* InLuRbFrI6 (F-43m, no. 216): r²SCAN E_form -1.55 eV per atom